DFT results

As substituting for Ge (site 2 of 4) in Si8CGe7 (space group Amm2) (7.14% As) was studied in DFT-PBEsol, where its near-Fermi-level density of states (DOS, window half-width ≈ 0.4 eV) equals 0.083 states/eV per atom. Within DFT (r2SCAN), a neutral vacancy on the Sn sublattice (next to 3 Au and 8 Pd) in AgPd6AuSn4 intermetallic (space group P-3m1) (36-atom cell) is found to have a near-Fermi-level density of states (DOS, window half-width ≈ 0.4 eV) of 0.402 states/eV per atom.